Computed values

[r²SCAN] CuPt2Ta (space group #123): density = 17.73 g/cm³, mean distance to the nearest neighbour = 2.692 Å, lattice constant a = 2.852 Å, lattice constant c = 7.310 Å, mean distance from the Pt site to its 12 nearest neighbours = 2.765 Å
[r²SCAN] O2V (space group #141): density = 4.245 g/cm³, mean distance to the nearest neighbour = 1.898 Å, lattice constant a = 3.776 Å, lattice constant c = 9.102 Å, shortest distance from V to another atom = 1.898 Å [observed: O2V (P21/c): density = 4.65 g/cm³]